amorphous phase of In-Ga-Zn-O with 3:1:1 cation stoichiometry, O atom (bonded to 3 In; 3.69 Å from the defect) at an O vacancy (charge 0; the missing O was bonded to 2 In and 2 Zn; nearest metals Zn at 1.5 Å, In at 1.9 Å, In at 2.3 Å, Zn at 2.3 Å and Zn at 3.5 Å)
functional: r2SCAN
remark: not checked against measurements; a learned potential made the glass; it may ionize in a larger cell; with the core hole its sign may differ
O 1s binding energy shift without final-state effects, relative to the O average in the defect-free film: -0.15 eV
O 1s binding energy shift in the initial-state approximation, relative to the same atom without the defect: -0.09 eV